{"compound": "rutile TiO2 with 4 interstitial H and 1 Ti vacancy in 16 formula units", "system": "lowest-energy configuration found, relaxed to zero stress, space group P1, parent rutile axes with a ≤ b", "method": "PBEsol", "remark": "the same calculation in PBEsol on the r2SCAN+rVV10 structure missed its lab check; the rutile cell can't hold a distortion that may lower it", "clamped-ion permittivity ε∞,a": 6.75, "ε^∞_bb": 6.74, "ε∞ (E ∥ c)": 7.87}
{"compound": "cubic W", "space_group": "Pm-3n", "system": "dissolved K", "method": "RPBE on r²SCAN geometries", "remark": "the same calculation in r2SCAN missed its lab check on differences between solutes", "activation energy for vacancy-mediated diffusion at equilibrium, referenced to the most stable site [eV]": 5.02}